r2SCAN on HSE06 geometries predicts that an interstitial nickel atom in monoclinic hafnium oxide [P21/c] (charge -1, spin 1/2, about C1 symmetry, nucleus: Hf with 7 O at 2.04 to 2.29 Å, 4.24 Å from the atom with the most spin) (remark: hardly checked against measurements for such a metal; this charge is never the stable one; the orbital term is left out, and may be large; the isotropic part lacks core polarization) has an isotropic ¹⁷⁷Hf hyperfine coupling a of 43.6 MHz and an axial ¹⁷⁷Hf hyperfine coupling b (A∥ = a + 2b) of 0.97 MHz.

PBEsol on HSE06 geometries predicts that nitrogen on the oxygen site in HZO (HfZrO4) [Pc] (polar orthorhombic phase, Hf and Zr in alternate (001) planes, charge 0, spin 1/2, on the O site with 2 Hf and 1 Zr at a mean 2.11 Å, about C1 symmetry, nucleus: Hf with 6 O at 2.04 to 2.24 Å and 1 N at 2.18 Å, 2.18 Å from the atom with the most spin) (remark: this charge is never the stable one; the isotropic part lacks core polarization) has an isotropic ¹⁷⁷Hf hyperfine coupling a of -15.5 MHz and an axial ¹⁷⁷Hf hyperfine coupling b (A∥ = a + 2b) of -0.53 MHz.